DFT results

CN2Ti9Zn3 in P-3m1 was studied in r²SCAN, where its density of states within about 0.4 eV of the Fermi level equals 0.625 states/eV per atom and its energy of mixing from Ti3ZnN and Ti3ZnC in the Pm-3m structure equals -1.892 meV/atom.

Within HSE, substitutional Cd on the Sn site in PSn3Zr5 in P6_3/mcm (1 in every 12 substituted) is found to have a density of states within about 0.4 eV of the Fermi level of 0.452 states/eV per atom.

Within GGA-PBEsol, AgBa2Ga6Hg3 in P-6m2 is found to have a density of states within about 0.4 eV of the Fermi level of 0.363 states/eV per atom and a highest zone-centre vibration of the computed cell of 184.6 cm⁻¹.

Within GGA-PBEsol, substitutional P on the N site (site 2 of 2) in CN3Nb8 in P-3m1 (1 in every 12 substituted) is found to have a density of states within about 0.4 eV of the Fermi level of 0.437 states/eV per atom.

A neutral Y vacancy (site 1 of 2) in BiC2SnY4 in P-6m2 (32-atom host supercell) was studied in GGA-PBEsol, where its density of states within about 0.4 eV of the Fermi level equals 0.467 states/eV per atom.

Within HISS, neutral Mg on the Rh site in CaMg4Rh in Pmma (24-atom host supercell) is found to have a density of states within about 0.4 eV of the Fermi level of 0.444 states/eV per atom.

Within r²SCAN+SOC, substitutional Se on the S site in a sheet of NbS2 (1 in every 24 substituted) is found to have a density of states within about 0.4 eV of the Fermi level of 0.277 states/eV per atom.

A neutral Mg vacancy (4-fold site) in Mg3Si2 in P4/mbm (40-atom host supercell) was studied in SCAN+rVV10, where its density of states within about 0.4 eV of the Fermi level equals 0.254 states/eV per atom.